Computed values

compound, space group, functional, E_g^dir − E_g (DD-r2SCANH) [eV]
CdAs₂O₆, P3̄1m, DD-r2SCANH with spin-orbit coupling, 0.47